C6H6BFO2 (P21/c) / HSE06+D3 / electron band mass: 2.70 m₀
CsPbBr₃ (P4/mbm) / LDA / electron band mass: 0.23 m₀
Sn₃As₄ (P4̄3m), pressure: 1 GPa / r²SCAN / electron band mass: 0.18 m₀
XeC2O4F2 (C2/m), at 1.5 GPa / LDA / electron band mass: 1.54 m₀
MgZn3Se4 (Cc) / r²SCAN+D3(BJ)-ATM / electron band mass: 0.15 m₀
CO₂ (P4₂/mnm), pressure: 8 GPa / LDA / electron band mass: 1.39 m₀
Pd₂TeSeO₆ (Cm), under uniaxial strain of +2% in the [010] direction, other dimensions fixed / rVV10 (remark: doubtful) / electron band mass: 1.05 m₀
Rb2CaSe2O8 (R-3m), -0.75% biaxial strain in the (0001) plane / vdW-DF-C09 / electron band mass: 0.49 m₀
Sr₂CaNP (Imma), lattice parameters set to Sr₂CaNAs values / BLYP+D3 / electron band mass: 0.20 m₀
C₂H₈N₄O₃ (P2₁/c) / optB86b-vdW (remark: doubtful) / electron band mass: 3.37 m₀
MgAl₂O₄ (R3m) / HSEsol / electron band mass: 0.43 m₀
S (P3₂21) / HSE06+D3 / electron band mass: 0.98 m₀
alpha-B (R-3m), +1.6% biaxial strain in the (11-20) plane / optB88-vdW / electron band mass: 0.67 m₀ [experiment: unstrained B (β-rhombohedral, R-3m): electron mass = 4.5 m_e]
chalcopyrite MgSiN₂ (I4̄2d), (001) in-plane biaxial strain of +1.2% / GGA-PBEsol / electron band mass: 0.42 m₀
chalcostibite CuSbS2 (Pnma), at 4.5 GPa / HSE / electron band mass: 0.69 m₀
ordered Rb₀.₅Cs₀.₅AgTe (P3̄m1) / r²SCAN / electron band mass: 0.11 m₀
NaP₃O₈ (C2/m) / GGA-PBEsol / electron band mass: 0.70 m₀
Zr₂N₂O (I4/mmm), (100) in-plane biaxial strain of +2% / GGA-PBEsol (remark: doubtful) / electron band mass: 0.35 m₀
WMo3Se8 (P-6m2), -3% biaxial strain in the (0001) plane / GFN1-xTB (tight binding) (remark: doubtful: it relaxed to a cell whose proportions differ from the given one's by over 8%) / electron band mass: 0.79 m₀
Pb3MgS4 (Pmm2) / GGA-PBEsol (remark: doubtful: the gap is so narrow that the bands may be inverted) / electron band mass: 0.14 m₀
Cd₃Zn₃S₂Se₄ (Pm), (001) in-plane biaxial strain of +1.6% / GGA-PBEsol / electron band mass: 0.08 m₀
CaPbF6 (R-3) / GGA-PBEsol / electron band mass: 0.61 m₀
ordered HgSe₀.₇₅S₀.₂₅ (P1̄) / MVS / electron band mass: 0.42 m₀
Al2SSe2 (Cc), +0.5% uniaxial strain along [001] / GLLB-SC / electron band mass: 0.28 m₀
Rb₂K₂CdBi₂ (R3̄m), (101̄0) in-plane biaxial strain of +2% / r²SCAN / electron band mass: 0.20 m₀
rhombohedral Ba₂BiTaO₆ / r²SCAN / electron band mass: 0.50 m₀
CH₃N₃O₂Se (P1̄), (010) in-plane biaxial strain of +0.8% / HISS (remark: doubtful) / electron band mass: 3.60 m₀
MgInGaSiO₆ (R3) / HSE / electron band mass: 0.33 m₀
Zr₂TiSn₂Se₁₀ (P3m1) / MVS (remark: doubtful) / electron band mass: 1.13 m₀
Ga₅AlP₂As₄ (Pmm2), shear strain of +1.8% between the [010] and [001] directions / optB88-vdW / electron band mass: 0.06 m₀
6H-ZnS (P63mc) / LDA / electron band mass: 0.16 m₀ [experiment: ZnS (phase not stated): electron mass = 0.28 m_e (at Γ)]
cubic RbCdF3 (Pm-3m) / LDA / electron band mass: 0.42 m₀